Calculated properties

formula, system, theory, remark, inclination of the molecular tails to the surface normal [°]
bare Rh(111), "ordered monolayer of the phosphonic acid C11H25O4P (R-PO(OH)2 → RPO3H* + ½ H2, R = 11-hydroxyundecyl), 3.22 molecules per nm², 1 per cell", rev-vdW-DF2, this kind of calculation missed its lab check; such tilts were far too large, 53